Calculated properties

AlLuSc2O6 (space group #146) | LDA | atomic volume 11.0 A^3/atom